Calculated properties

Compound; Space group; System; Method; Phonon resistivity ρph perpendicular to c at T = 300 K [μΩ cm]; ρph(300 K) along c [μΩ cm]; Electron-phonon coupling parameter; Electronic mean free path at T = 300 K [nm]
rhombohedral In1 N1 Ti2; R3m; -; DFT-r2SCAN; 27.01; 73.88; 0.420; 5.414
tetragonal La2 Pt1; I4/mcm; on the lattice of La2Ni; DFT-PBEsol; 112.6; 66.67; 1.069; 1.737
Co2GaAl; P4/mmm; -; DFT-PBEsol; 5.126; 6.670; 0.087; 40.23
tetragonal Ba2 Mg1 Sr1; P4/mmm; -; DFT-r2SCAN; 54.19; 72.61; 0.352; 5.529